DFT results

We ran PBEsol ΔSCF on r²SCAN+rVV10 geometries on a Si atom (in SiH3; bonded to 3 H, and to 2 Hf of the surface) of reacted Si2H6 (split into SiH3 (on O) and SiH3 (on Hf)) on pristine (-111) facet of m-HfO2 (0.76 nm⁻² coverage) (remark: its lab check passed, but had no case like this; other products may be lower) and found that its E_B(Si 2p3/2) (adsorbate-free surface E_vac = 0, calibrated to one experimental line) is 104.57 eV.
We ran PBEsol on rescaled r²SCAN geometries on a free-standing 0.67 nm thick (110) film of W [Im-3m] (3 atomic layers, with 7 Cl atoms/nm² adsorbed in an ordered layer on the top face) and found that its DOS(E_F) normalised by the number of atoms in the conductor is 0.800 states/(eV atom).
We ran r²SCAN on an In atom (neighbours O at 2.06, 2.08, 2.16, 2.18 and 2.25 Å; nearest metal In at 3.09 Å; 2.36 Å from the defect) at an O vacancy (charge +1; the missing O was bonded to 2 In, 1 Ga and 1 Zn; nearest metals Ga at 1.9 Å, In at 2.4 Å, In at 2.5 Å, Zn at 2.5 Å and In at 3.6 Å) in a-InGaZnO (In:Ga:Zn = 3:1:1) (remark: not checked against measurements; a learned potential made the glass; it may ionize in a larger cell; this method's Ga and In couplings were 30 to 70% too small in two measured radicals; the isotropic part lacks core polarization; this form is never the stable one in HSE06) and found that its isotropic hyperfine interaction with the indium-115 nucleus is 297 MHz, its smallest-magnitude eigenvalue of the In-115 hyperfine matrix is 288 MHz, its ¹¹⁵In hyperfine interaction along the principal axis of second-strongest coupling is 288 MHz and its principal value of A(¹¹⁵In) with the largest magnitude is 314 MHz.
We ran LAK on r²SCAN geometries on an O atom (bonded to 1 In, 1 Ga and 1 Zn; to 2 In, 1 Ga and 1 Zn without the defect; 2.78 Å from the defect) at interstitial H (charge -1; as a hydroxyl; nearest metals Zn at 2.4 Å, In at 2.5 Å, Zn at 2.5 Å, Zn at 2.9 Å and Ga at 3.1 Å) in low-density a-InGaZnO4 (ρ = 4.75 g/cm³) (remark: such values missed their lab check; a learned potential made the glass; metals trap two of the electrons, and in HSE06 such forms are almost never as stable as charge +1) and found that its ¹⁷O quadrupole coupling C_Q (eQV_zz/h) is -5.06 MHz.
When a Ru atom (in a molecule with no bond to the surface; bonded to 10 C) of intact adsorbed RuCp2 on (101) face of alpha-cristobalite SiO2 carrying 4.9 hydroxyls per square nanometre as single silanols (0.61 nm⁻² coverage) is calculated with r²SCAN ΔSCF on r²SCAN+rVV10 geometries (remark: its lab check passed, but had no case like this; its calibration, in a metal, may not carry over; less sure for a transition metal in a compound), the E_B(Ru 3d5/2) (adsorbate-free surface E_vac = 0, calibrated to one experimental line) is 285.95 eV.
We ran r²SCAN on r²SCAN+rVV10 geometries on an O atom (in C2H3O2; bonded to C; accepting 2 H bonds from O) of reacted acetic acid (split into C2H3O2 (on Zr) and H (on O)) on monoclinic ZrO2(-111) hydroxylated to 4.5 bridged OH groups/nm² (0.75 nm⁻² coverage) (remark: other products may be lower) and found that its Q_Bader of O (ground state) is -1.24 e, its net Bader charge of the core-ionized oxygen atom, core-hole charge included is -0.71 e and its core-hole-induced increase in the adsorbate's Bader electron count (overestimates CT) is 0.20.
When the band of the symmetric Mo-O stretch of O bonded to Mo and Ru (one mode per cell) at the reacting site after the step MoO2Cl2 → MoO2Cl* + Cl* on clean (0001) surface of ruthenium (simulation cell of 1.0 nm²) is calculated with rev-vdW-DF2 (remark: not checked against measurements; the product may have lower forms), the I_IR per cell (E ⊥ surface) is 1.0 km/mol.
When a Nb substitutional (Nb_{Si}) in diamond cubic Si [Fd-3m] (q = -1, 2 unpaired spins) is calculated with r²SCAN + T-matrix (remark: not checked against measurements; leaves out scattering by the defect's spin or reorientation), the resonant frequency of phonon–defect scattering is 2.4 THz.
We ran LAK on r²SCAN geometries on a Ga atom (bonded to 5 O; 3.06 Å from the defect) at an O vacancy holding one H (charge +1; as H on metal; the missing O was bonded to 3 In and 1 Ga; nearest metals Ga at 1.9 Å, In at 2.2 Å, In at 2.5 Å, In at 2.8 Å and In at 3.2 Å) in amorphous In-Ga oxide (In:Ga = 1:1) (remark: such values missed their lab check; a learned potential made the glass) and found that its ⁷¹Ga NMR quadrupolar coupling parameter C_Q is 17.0 MHz.
We ran r²SCAN on a Ga atom (bonded to 4 O; 2.91 Å from the defect) at interstitial H (charge -1; as H on metal; nearest metals Ga at 1.5 Å, Ga at 2.9 Å, Ga at 2.9 Å, Ga at 3.0 Å and Ga at 3.0 Å) in a-Ga2O3 (remark: not checked against measurements; a learned potential made the glass; usually not the lowest form at this charge; includes a lasting rearrangement of the glass; without the cell's charged background, about 0.2 eV higher per unit of positive charge; with the core hole its sign may differ) and found that its Ga 1s binding energy shift in the initial-state approximation, relative to the Ga mean in the pristine film is 0.31 eV and its initial-state Ga 1s core-level shift (CLS) from the same atom's binding energy in the pristine structure is 0.07 eV.
When the reaction N-H* + HfI4 → N-HfI3* + HI on amorphous Si3N4 with 4.3 NH2 and 4.3 NH per nm² (1.16 nm² cell) is calculated with ωB97M-V//r²SCAN+rVV10 (remark: not checked against measurements; its edge-sharing tetrahedra may be unusually reactive; one patch of a glass that a learned potential made; other bonds change too; the slab has a lower form), the energy of the separated products relative to the separated reactants is -1.33 eV.
We ran rev-vdW-DF2 on solid-phase BiI3 (layered R-3 structure, 2 f.u. per primitive cell) (remark: this method missed its lab check on differences between like compounds; melting and decomposition are ignored; this functional's sublimation energies depend on the pseudopotentials) and found that its log10 of the vapor pressure in Pa at 25 °C is -11.5, its log10 of the vapor pressure in Pa at 300 °C is 1.0, its log10 of the vapor pressure in Pa at 350 °C is 2.1, its log10 of the vapor pressure in Pa at 400 °C is 3.0 and its sublimation point at 1 Torr is 624 K.
When the reaction Mo((CH3)3CN)2(N(CH3)2)2* → Mo((CH3)3CN)2(CH3NCH2)(N(CH3)2)* + H* on Mo(321) is calculated with RPBE//rev-vdW-DF2 (remark: this method puts whole depositions too far uphill), the reaction energy with each species adsorbed separately is -1.05 eV.
When vacancy-assisted Ag migration in CW [P-6m2] (replacing tungsten, with a tungsten-site vacancy as its partner) is calculated with PBEsol on r²SCAN geometries (remark: not checked against measurements), the vacancy–solute binding energy, positive for attraction is 1.03 eV.
We ran r²SCAN+rVV10 on Cu on free-standing pristine 1L 1H-WSe2 under +4% biaxial strain (tensile) (at the highest point of the minimum-energy path through the sheet) and found that its absolute out-of-plane displacement from the sheet mid-plane is 0.00 Å, its q_Bader(Cu) is 0.10 e, its Hirshfeld moment on Cu is 0.11 μB, its net magnetic moment (spin) is 1 μB, its shortest copper–tungsten distance is 2.33 Å and its shortest copper–selenium distance is 2.53 Å.
When atomic O adsorbed on Al/Ni-terminated NiAl(110) precovered with 8.5 CO per nm² (A = 0.94 nm²) is calculated with optB88-vdW//rev-vdW-DF2 (remark: the same calculation in rev-vdW-DF2 missed its lab check on clean surfaces; the surface itself rearranges), the ΔE_f [H2O(g)/H2(g) reference] is -1.13 eV and the ΔE_ads relative to the clean surface (positive = weaker adsorption) is -0.17 eV.
When a Ga atom (bonded to 4 O; 2.69 Å from the defect) at an O vacancy holding one H (charge +1; as H on metal; the missing O was bonded to 1 In and 2 Ga; nearest metals Ga at 1.8 Å, In at 2.3 Å, Ga at 2.7 Å, In at 3.6 Å and In at 3.6 Å) in a-InGaZnO (In:Ga:Zn = 4:1:1) is calculated with HSE06 on r²SCAN geometries (remark: such values missed their lab check; a learned potential made the glass), the ⁷¹Ga NMR quadrupolar coupling parameter C_Q is 31.3 MHz.
When O on an inner site of S in free-standing monolayer TiS3 is calculated with r²SCAN+rVV10 (remark: a lower bound, as the guest's own compounds aren't counted; not checked against measurements), the E_form of the neutral defect, Ti-rich, O reference: O2 gas is -3.06 eV and the E_form of the neutral defect, S-rich, O reference: O2 gas is -1.57 eV.
We ran transition-state theory on r²SCAN+rVV10 on the reaction Si-O + NH3 → Si-NH2 + H-O of one molecule with one Si-O bond in Si32C16O48H32 model of organosilicate glass (SiCOH) in which one bridge in four is CH2 (one site chosen for a low-lying TS, d(Si–O) = 1.62 Å, ∠Si–O–Si = 135°, 4 O on the attacked Si, 2 Si on the leaving O) (remark: not checked against measurements; the glass is a bond-switching model; no tunnelling or back reaction) and found that its log₁₀(k_0/s⁻¹) at 900 °C, with the zero-point term absorbed into the prefactor k_0 is 13.2.
When Sc_Ga at the (111) intrinsic stacking fault in AsGa [F-43m] (net charge 0 e) is calculated with r²SCAN (VASP), the defect relaxation volume away from the fault, in the bulk-like region is 11.9 Å^3.
We ran transition-state theory on rev-vdW-DF2//r²SCAN+rVV10 on the reaction [C4H9S]* + MoCl5 → Cl* + [C4H9S]MoCl4 at a full inhibitor layer of butanethiol (bound by BuSH + OH* → C4H9S* + H2O; 5.6 per nm²) on Cu2O(100) with 5.6 bridging OH per nm² (a model of copper's native oxide) (1.43 nm² cell, gas at 10 Pa) (remark: not checked against measurements; a higher saddle may lie on the way; a surface atom is drawn up, over an unknown barrier; from a constrained structure, not a true saddle; includes a rearrangement of the surface; the top may be a constrained point on the way into the layer; with estimated vibrations) and found that its log10 of the probability of reaction per gas-surface collision at 400 °C is -20.8.
We ran transition-state theory on ωB97M(2)//PBE0-D3(BJ) on the gas-phase reaction Sc(NMe2)3 → ScH(NMe2)2 + MeN=CH2 (remark: not checked against measurements; the saddle lies below the separated products) and found that its log10 of the high-pressure-limit unimolecular rate constant k∞ in s⁻¹ at 200 °C is -2.3, its log10 of the high-pressure-limit unimolecular rate constant k∞ in s⁻¹ at 300 °C is 1.5 and its log10 of the high-pressure-limit unimolecular rate constant k∞ in s⁻¹ at 400 °C is 4.1.
When AuSiY [P63/mmc] (structure optimized with r2SCAN) is calculated with r²SCAN + Boltzmann transport with a constant mean free path (remark: not checked against measurements), the relative resistivity change in a transverse magnetic field (orbital effect, averaged over three axes, B times mean free path of 100 T nm) is 1.1 %, the relative resistivity change in a transverse magnetic field (orbital effect, averaged over three axes, B times mean free path of 1000 T nm) is 40 %, the longitudinal orbital MR (three-axis average, field × mean free path = 100 T nm) is 0.34 % and the longitudinal orbital MR (three-axis average, field × mean free path = 1000 T nm) is 8.1 %.
When the surface reaction Zn(C2H5)(ads) + H(ads) → Zn(ads) + C2H6(ads) on Cu(111) is calculated with harmonic transition-state theory on rev-vdW-DF2 (remark: this method missed its lab check on barriers), the lg(k_f/s⁻¹) at 200 °C, site-normalised, unit coverages is -2.0, the lg(k_f/s⁻¹) at 300 °C, site-normalised, unit coverages is 0.6, the lg(k_f/s⁻¹) at 400 °C, site-normalised, unit coverages is 2.5 and the 300 °C reverse rate constant per site at unit coverages, log10(k/s⁻¹) is -2.8.